Computed values

Crystal; Case; Method; Remark; Fermi contact term a for ¹⁰⁷Ag [MHz]; ¹⁰⁷Ag dipolar hyperfine coupling T (A∥ = a_iso + 2T) [MHz]
baddeleyite (ZrO₂); silver incorporated on the zirconium sublattice (Ag_Zr), charge +2, spin 1/2, about C1 symmetry, nucleus: Ag with 6 O at 1.96 to 2.10 Å, part of the defect, 2.87 Å from the atom with the most spin; PBEsol on HSE06 geometries; "transition-metal guests' couplings missed their lab check; a lower, rearranged state exists"; 2.01; -0.19